Simulation summary

- Ti3SiC2 (P63/mmc), Rh hopping between interstitial positions: RPBE on r2SCAN geometries (remark: not checked against measurements) Em in the (001) plane 0.35 eV, upper-bound activation energy for migration in three dimensions 8.00 eV, dissolution energy of Rh at the rate-limiting saddle point (reference: bulk rhodium) 0.45 eV